DFT results

Within r2SCAN, Au6InSb (No. 139) is found to have a lowest optical phonon frequency at Γ (imaginary shown as negative) of 27.41 cm^-1. Within MACE-MPA-0 (machine-learned potential), Ca2Ir2Al (No. 71) is found to have a lowest optical phonon frequency at Γ (imaginary shown as negative) of 78.77 cm^-1. NiAgCu2Al6 (No. 156) was studied in PBEsol, where its lowest optical phonon frequency at Γ (imaginary shown as negative) equals 77.82 cm^-1. Within PET-OMat-S (machine-learned potential), Ta2Mn (No. 139) is found to have a lowest optical phonon frequency at Γ (imaginary shown as negative) of 145.4 cm^-1. Within LDA, anti-CdCl2-type Cs2O (+3% (0001) biaxial strain, out-of-plane dimension fixed) is found to have a lowest optical phonon frequency at Γ (imaginary shown as negative) of 53.23 cm^-1. C14H30Cl2N4O8 (P1) (at 2 GPa) was studied in rVV10, where its lowest optical phonon frequency at Γ (imaginary shown as negative) equals 39.13 cm^-1. LiNbCl6 (No. 148) was studied in SevenNet-l3i5 (machine-learned potential), where its lowest optical phonon frequency at Γ (imaginary shown as negative) equals 55.17 cm^-1. Within LDA, CaCoNiSi2 (No. 119) is found to have a lowest optical phonon frequency at Γ (imaginary shown as negative) of 198.7 cm^-1. Mg3Cd2HgTe6 (No. 8) was studied in PET-MAD-S 1.6 (machine-learned potential), where its lowest optical phonon frequency at Γ (imaginary shown as negative) equals 22.40 cm^-1. C28H20N2O2S2 (No. 14) (under an applied pressure of 0.5 GPa) was studied in rVV10, where its lowest optical phonon frequency at Γ (imaginary shown as negative) equals 31.41 cm^-1. CO2-III (Cmce) (+0.75% biaxial strain in the (010) plane) was studied in r²SCAN+D3(BJ), where its lowest optical phonon frequency at Γ (imaginary shown as negative) equals 57.39 cm^-1. LiAg2SbSe4 (No. 111) was studied in PBEsol, where its lowest optical phonon frequency at Γ (imaginary shown as negative) equals 12.38 cm^-1.